DFT results

GGA-PBEsol gives SrCd2YTe4 (space group No. 10) a formation energy per atom of -0.86 eV atom⁻¹.

PET-OMat-S (machine-learned potential) predicts that Cr5AlSi4 (space group No. 123) has a formation energy per atom of -0.07 eV atom⁻¹.

optB86b-vdW gives ZrTaSnS6 (space group Cm) (remark: doubtful: it includes the strain energy of another functional's geometry) a formation energy per atom of -1.12 eV atom⁻¹.

SevenNet-l3i5 (machine-learned potential) predicts that Nb2Ni (space group P4/nmm) has a formation energy per atom of -0.12 eV atom⁻¹.

PET-OMat-S (machine-learned potential) predicts that In5Al2Sb7 (space group No. 119) has a formation energy per atom of -0.11 eV atom⁻¹.

GGA-PBEsol predicts that Lu3CoO (space group No. 167) has a formation energy per atom of -1.27 eV atom⁻¹.

Experimentally, ZrO2 (P21/c) has a formation enthalpy of -1100.6 kJ/mol (monoclinic, 298 K). revTPSS gives baddeleyite (zirconia) (remark: doubtful: it includes the strain energy of another functional's geometry) a formation energy per atom of -3.47 eV atom⁻¹.

r2SCAN+rVV10 predicts that La3Pt2O7 (space group No. 139) has a formation energy per atom of -2.24 eV atom⁻¹.

GGA-PBEsol gives ordered Mg0.25Zn0.75Se (space group No. 215) a formation energy per atom of -0.79 eV atom⁻¹.

HSE06 hybrid DFT gives CaAg6Pb2 (space group P4/mmm) a formation energy per atom of -0.06 eV atom⁻¹.

HSE06 hybrid DFT gives ordered Sr0.75Ca0.25O (space group No. 221) a formation energy per atom of -2.79 eV atom⁻¹.

LAK predicts that CsTiSe2 (space group No. 15) (remark: doubtful: it includes the strain energy of another functional's geometry) has a formation energy per atom of -1.45 eV atom⁻¹.

DFT-LDA gives Au2RuBr6 (space group R-3) a formation energy per atom of -0.48 eV atom⁻¹.

SCAN gives CrNi (space group No. 123) (remark: doubtful: it includes the strain energy of another functional's geometry) a formation energy per atom of 0.08 eV atom⁻¹.

GGA-PBEsol gives Rb2Au6SnPb (space group No. 160) a formation energy per atom of -0.11 eV atom⁻¹.

r2SCAN meta-GGA predicts that ordered TaAs0.5P0.5 (space group No. 44) (33% unlike-species pairs, Imm2 ordering) has a formation energy per atom of -0.81 eV atom⁻¹.

BEEF-vdW predicts that MnCoSn (space group No. 63) (remark: doubtful: it includes the strain energy of another functional's geometry) has a formation energy per atom of 0.02 eV atom⁻¹.

MS0 gives NiCu3O6 (space group Cmmm) (remark: doubtful: it includes the strain energy of another functional's geometry) a formation energy per atom of -0.69 eV atom⁻¹.

PBEsol+D3(BJ) predicts that In6AlSb7 (space group No. 160) (remark: doubtful: it includes the strain energy of another functional's geometry) has a formation energy per atom of 0.02 eV atom⁻¹.

GGA-PBEsol predicts that Fe4CoPd3B4 (space group No. 38) has a formation energy per atom of -0.15 eV atom⁻¹.

OFR2 gives TiW2NiSi4 (space group No. 6) (remark: doubtful: it includes the strain energy of another functional's geometry) a formation energy per atom of -0.19 eV atom⁻¹.

GGA-PBEsol gives CsScCdCl6 (space group P312) a formation energy per atom of -1.83 eV atom⁻¹.

Experimentally, ZrSiO4 (α, I41/amd) has a formation enthalpy of -2031.2 kJ/mol, or -3.5087 eV/atom (298 K). GGA-PBEsol predicts that ZrSiO4 (zirconium silicate) (space group No. 47) has a formation energy per atom of -2.85 eV atom⁻¹.

SevenNet-0 (machine-learned potential) predicts that Ni4CoSn (space group C2/m) has a formation energy per atom of -0.08 eV atom⁻¹.

r2SCAN meta-GGA predicts that Pd2PSb2Cl (space group No. 4) has a formation energy per atom of -0.38 eV atom⁻¹.

r2SCAN meta-GGA predicts that Ru3Pt2Ni (space group No. 156) has a formation energy per atom of 0.08 eV atom⁻¹.

MACE-MPA-0 (machine-learned potential) predicts that Sc2BiS (space group R-3m) has a formation energy per atom of -1.22 eV atom⁻¹.

HSE06 hybrid DFT predicts that CoAl6Ge2 (space group No. 174) (remark: doubtful: it includes the strain energy of another functional's geometry) has a formation energy per atom of -0.03 eV atom⁻¹.

r2SCAN meta-GGA gives RhCo6Al (space group No. 187) a formation energy per atom of -0.07 eV atom⁻¹.

As measured, Ag0.5Au0.5 (alloy, Fm-3m) has a formation enthalpy of -0.95 kcal/mol (solid solution). GGA-PBEsol predicts that AgAu (space group No. 51) has a formation energy per atom of -0.05 eV atom⁻¹.

MACE-MPA-0 (machine-learned potential) predicts that NbMoCu2Al4 (space group C222) has a formation energy per atom of -0.22 eV atom⁻¹.

SevenNet-0 (machine-learned potential) predicts that RuYF6 (space group No. 166) has a formation energy per atom of -2.57 eV atom⁻¹.